Calculations on BrCdI$_{2}$K in P4/mmm, tetragonal with PET-MAD-S 1.6 (machine-learned potential) yield a Hill-averaged shear modulus G$_{H}$ of 10.92 GPa, a VRH-averaged elastic modulus E of 28.31 GPa, an elastic stiffness c11 of 40.46 GPa, an elastic stiffness c12 of 14.12 GPa, an elastic stiffness c13 of 13.46 GPa and an elastic stiffness c33 of 45.70 GPa. With PET-OMat-S (machine-learned potential), we obtain for CdLiN in R3m, rhombohedral a Hill-averaged shear modulus G$_{H}$ of 15.03 GPa, a VRH-averaged elastic modulus E of 39.06 GPa, an elastic stiffness c11 of 50.89 GPa, an elastic stiffness c12 of 22.96 GPa, an elastic stiffness c13 of 16.72 GPa and an elastic stiffness c33 of 80.26 GPa. With MACE-MPA-0 (machine-learned potential), we obtain for Al$_{2}$GeO$_{4}$ in Ama2, orthorhombic a Hill-averaged shear modulus G$_{H}$ of 32.37 GPa, a VRH-averaged elastic modulus E of 83.02 GPa, a highest Γ-point phonon frequency of the simulation cell of 969.9 cm-1, a Hill-averaged Poisson ratio of 0.282, an isotropic aggregate V$_{P}$ of 5.859 km s⁻¹ and an aggregate shear-wave velocity V$_{S}$ of 3.228 km s⁻¹. With PET-OMat-S (machine-learned potential), we obtain for CdS$_{2}$Se$_{2}$Zn$_{3}$ in Cm, monoclinic a Hill-averaged shear modulus G$_{H}$ of 24.71 GPa, a VRH-averaged elastic modulus E of 64.87 GPa, a highest Γ-point phonon frequency of the simulation cell of 289.7 cm-1, a Cd$_{2}$SSe–Zn$_{2}$SSe mixing energy (Cm endmembers as reference) of 8.719 meV atom⁻¹, a Hill-averaged Poisson ratio of 0.312 and an isotropic aggregate V$_{P}$ of 4.383 km s⁻¹. With PET-OMat-S (machine-learned potential), we obtain for Al$_{2}$CV$_{6}$ in Immm, orthorhombic (remark: doubtful) a Hill-averaged shear modulus G$_{H}$ of 74.10 GPa, a VRH-averaged elastic modulus E of 195.7 GPa, a Hill-averaged Poisson ratio of 0.320, an isotropic aggregate V$_{P}$ of 7.315 km s⁻¹, an aggregate shear-wave velocity V$_{S}$ of 3.760 km s⁻¹ and a θ$_{D}$ from elastic constants of 532.1 K. Calculations on Ba$_{2}$MgSr in F$\bar{4}$3m, cubic with HSE06 yield a Hill-averaged shear modulus G$_{H}$ of 7.66 GPa, a VRH-averaged elastic modulus E of 18.81 GPa, an elastic stiffness c11 of 16.52 GPa, an elastic stiffness c12 of 9.02 GPa, an elastic stiffness c44 of 12.31 GPa and a Hill-averaged Poisson ratio of 0.228. With PET-OMat-S (machine-learned potential), we obtain for Ti5WGa2 in I4/mmm a Hill-averaged shear modulus G$_{H}$ of 47.14 GPa, a VRH-averaged elastic modulus E of 125.8 GPa, an elastic stiffness c11 of 231.2 GPa, an elastic stiffness c12 of 59.89 GPa, an elastic stiffness c13 of 95.25 GPa and an elastic stiffness c33 of 179.8 GPa. With PET-OMat-S (machine-learned potential), we obtain for Cd$_{6}$S$_{3}$Se$_{2}$Te in R3m, rhombohedral a Hill-averaged shear modulus G$_{H}$ of 15.42 GPa, a VRH-averaged elastic modulus E of 41.59 GPa, an elastic stiffness c11 of 68.03 GPa, an elastic stiffness c12 of 36.64 GPa, an elastic stiffness c13 of 31.30 GPa and an elastic stiffness c33 of 78.40 GPa. With PET-OMAD-S (machine-learned potential), we obtain for W2MoSi6 in Fmmm a Hill-averaged shear modulus G$_{H}$ of 165.5 GPa, a VRH-averaged elastic modulus E of 393.6 GPa, a Hill-averaged Poisson ratio of 0.189, an isotropic aggregate V$_{P}$ of 7.027 km s⁻¹, an aggregate shear-wave velocity V$_{S}$ of 4.351 km s⁻¹ and a θ$_{D}$ from elastic constants of 602.2 K. Calculations on Pd2AgZn6 in P-62m with MACE-MPA-0 (machine-learned potential) yield a Hill-averaged shear modulus G$_{H}$ of 21.46 GPa, a VRH-averaged elastic modulus E of 59.88 GPa, an elastic stiffness c11 of 145.9 GPa, an elastic stiffness c12 of 103.7 GPa, an elastic stiffness c13 of 58.51 GPa and an elastic stiffness c33 of 134.8 GPa. Calculations on As$_{3}$Ga$_{5}$P$_{2}$ in I$\bar{4}$m2, tetragonal with r2SCAN yield a Hill-averaged shear modulus G$_{H}$ of 51.34 GPa, a VRH-averaged elastic modulus E of 126.6 GPa, an elastic stiffness c11 of 157.5 GPa, an elastic stiffness c12 of 24.51 GPa and an elastic stiffness c13 of 54.55 GPa. Calculations on HgZn4Te5 in R3m with PET-OMat-S (machine-learned potential) yield a Hill-averaged shear modulus G$_{H}$ of 18.27 GPa, a VRH-averaged elastic modulus E of 47.55 GPa, an elastic stiffness c11 of 68.34 GPa, an elastic stiffness c12 of 27.48 GPa, an elastic stiffness c13 of 22.84 GPa and an elastic stiffness c33 of 75.61 GPa.